Calculated properties

Task: estimate the optB88-vdW//rev-vdW-DF2 result for RhH(PF3)(a) → RhH(a) + PF3(a) on the rhodium (111) surface (remark: the same calculation in rev-vdW-DF2 missed its lab check; a ligand is bound by another atom than usual).
Answer: activation barrier from the adsorbed reactant 0.20 eV

Q: What does RPBE//rev-vdW-DF2 give for MoCl4(ads) → MoCl3(ads) + Cl(ads) on Mo(110) at a Si precoverage of 10.7 nm⁻² (cell cross-section 1.12 nm^2) (remark: the top lies below the separated reactants or products)?
A: The activation barrier from the adsorbed reactant is -0.02 eV, the energy of the transition state relative to the gas-phase reactant is -0.80 eV and the energy of the transition state less that on the clean surface, both relative to the gas is 2.63 eV.

Q: What does RPBE//rev-vdW-DF2 give for CHCCHCHC(a) → CCHCHC(a) + CH(a) on the ruthenium (10-11) surface?
A: The activation barrier from the adsorbed reactant is 0.62 eV.

Task: estimate the optB88-vdW//rev-vdW-DF2 result for the reaction Ni(Me-amd)* → Ni* + Me-amd* on Ni-terminated δ-Ni2Si(100) (axes b < a < c) (Me-amd: N,N'-dimethylacetamidinate) (remark: the same calculation in rev-vdW-DF2 missed its lab check).
Answer: activation barrier from the adsorbed reactant 0.36 eV

Task: estimate the rev-vdW-DF2 result for the reaction Ir(CH2CHCCH2)(Cp)* → Ir(Cp)* + CH2CHCCH2* on Ir(211) (remark: this method missed its lab check).
Answer: activation barrier from the adsorbed reactant 0.41 eV

Task: estimate the RPBE//rev-vdW-DF2 result for the surface reaction CH3N(CH2)CH2O_ads → CH3N(CH2)CHO_ads + H_ads on single-crystal Cu(111).
Answer: activation barrier from the adsorbed reactant 0.52 eV

Q: What does RPBE//rev-vdW-DF2 give for the surface reaction ScCl2_ads → ScCl_ads + Cl_ads on Al3Sc(111), Al/Sc termination (remark: the top lies below the separated reactants or products)?
A: The activation barrier from the adsorbed reactant is 0.90 eV.

Task: estimate the r2SCAN+rVV10//rev-vdW-DF2 result for the dissociation of adsorbed cyclo[CH2CH2CHCHCH] into adsorbed CpH and H on the Al/Ir-terminated IrAl(110) surface (remark: the same calculation in rev-vdW-DF2 missed its lab check).
Answer: activation barrier from the adsorbed reactant 0.74 eV

Task: estimate the rev-vdW-DF2 result for the reaction Ti(NH2)I4* → Ti(NH)I4* + H* on N/Ti-terminated TiN(100) (remark: this method missed its lab check).
Answer: activation barrier from the adsorbed reactant 1.20 eV

Task: estimate the r2SCAN+rVV10//rev-vdW-DF2 result for the elementary step CH3F* + * → CH3* + F* on RuAl(100) with Al termination (remark: the same calculation in rev-vdW-DF2 missed its lab check; a structure isn't fully relaxed).
Answer: activation barrier from the adsorbed reactant 0.40 eV and energy of the transition state relative to the gas-phase reactant 0.03 eV

Task: estimate the RPBE//rev-vdW-DF2 result for cleavage of hydrogen from surface-bound AlHI2, with AlI2 and H both staying adsorbed, on θ-CuAl2(001) terminated by aluminum.
Answer: activation barrier from the adsorbed reactant 0.43 eV and energy of the transition state relative to the gas-phase reactant -0.83 eV